Calculated properties

Formula  Symmetry  Case  Functional  Remark  Result
TiSi<sub>2</sub> (titanium disilicide)  No. 70  substitutional nickel on the silicon site (Ni<sub>Si</sub>), a < b < c axis setting  LAK + defect scattering theory  not checked against measurements  average residual resistivity per at.% over crystal directions, dilute limit 25.7 μΩ cm per at.%
SiH<sub>2</sub>F<sub>2</sub> on the Si-terminated IrSi(011) surface (axes b < a < c)  -  -  r2SCAN+rVV10//rev-vdW-DF2  the same calculation in rev-vdW-DF2 missed its lab check; some starts fell apart, so it may be short-lived  adsorption energy E<sub>ads</sub> (negative = bound) -0.34 eV; E<sub>f</sub> [HF(g)/SiH<sub>4</sub>(g)/H<sub>2</sub>(g) reference] -2.95 eV